DFT results

With DFT (r2SCAN), we obtain for AsCuGa2S2 in I-4m2 a mean electronic permittivity of 9.41. Calculations on As4Ga4HgS in R3m with DFT (r2SCAN) yield a mean electronic permittivity of 11.24. Calculations on Bi2MgNi2Zr in I-42d with DFT (r2SCAN) yield a mean electronic permittivity of 24.70. With DFT (r2SCAN), we obtain for Ca3La4O9 in R3 a mean electronic permittivity of 3.82. With r2SCAN+rVV10 and r2SCAN, we obtain for CdHg2S3 in Cmc21 a mean electronic permittivity of 7.96. Calculations on tetragonal FOY with DFT (r2SCAN) yield a mean electronic permittivity of 3.18. With DFT (r2SCAN), we obtain for Ag2GeHgS3Te in Cm a mean electronic permittivity of 9.00, a mean static permittivity of 15.0, a mean polar phonon of 16 meV and a mean phonon of 19 meV. With DFT (r2SCAN), we obtain for Ba3CaO4 in Amm2 a mean electronic permittivity of 3.78. Calculations on Ag2O2Pd in Immm with DFT (r2SCAN) yield a mean electronic permittivity of 9.84. With DFT (r2SCAN), we obtain for AuHoSn in F-43m a mean electronic permittivity of 19.47. Calculations on O11Sr4Zr4 in Pm with DFT (r2SCAN) yield a mean electronic permittivity of 6.63. Experiment gives O2Si (amorphous) an electronic permittivity of 2.13 (293 K, square of refractive index). Experiment gives O2Si (amorphous, quartz glass) a static permittivity of 3.8. Calculations on O2Si in I-42d with DFT (r2SCAN) yield a mean electronic permittivity of 2.10, a mean static permittivity of 3.7, a mean polar phonon of 104 meV and a mean phonon of 71 meV. Experimentally, In2S4Zn (layered) has an electronic permittivity of 6 (in the basal plane, 300 K, infrared). Calculations on 3R-In2S4Zn with r2SCAN+rVV10 and r2SCAN yield a mean electronic permittivity of 6.80. With DFT (r2SCAN), we obtain for delafossite CuO2Sc in R-3m a mean electronic permittivity of 5.50, a mean static permittivity of 11.9, a mean polar phonon of 69 meV and a mean phonon of 43 meV. Calculations on Pr2(C2O4)(HPO3)2·4H2O in P-1 with DFT (r2SCAN) (remark: The zero-point shift is larger than 1.5 eV, far beyond any that we have tested, so it's doubtful; By 300 K the gap moves by over half of itself, which is too much for a theory of second order) yield a mean electronic permittivity of 2.60, a mean static permittivity of 6.0, a mean polar phonon of 51 meV and a mean phonon of 107 meV. Calculations on inverse perovskite GeOSr3 in Pnma with r2SCAN+rVV10 and r2SCAN yield a mean electronic permittivity of 11.45.